Simulation summary

[HISS] TaMo₃Ni₂ (space group Fmm2): near-Fermi-level density of states (DOS, window half-width ≈ 0.2 eV) = 0.546 states/eV per atom
[DFT-PBEsol] Hf₂VNbN₄ (space group P3m1), using the Hf₂TaNbN₄ cell parameters: near-Fermi-level density of states (DOS, window half-width ≈ 0.2 eV) = 0.414 states/eV per atom
[PET-OMat-S (machine-learned potential)] Li2InAlS2Se2 (space group C2): V/N = 23.4 A^3/atom
[DFT-HSE06] Ca4PtPd (space group C2/m): near-Fermi-level density of states (DOS, window half-width ≈ 0.2 eV) = 0.370 states/eV per atom
[DFT-PBEsol] HfTi₂Sn (space group Pmmm) (remark: without LO-TO splitting): top zone-centre optical mode = 229 cm⁻¹
[DFT-PBEsol] ilmenite-type zinc metastannate, +2.4% [0001] uniaxial strain: V/N = 11.6 A^3/atom
[DFT-PBEsol] KSrI₃ (space group Cmcm) (remark: without LO-TO splitting): top zone-centre optical mode = 135 cm⁻¹
[HSE06+D3(BJ)] Mo₂W₂Se₇S (space group Cm): calculated Eg (direct) = 1.529 eV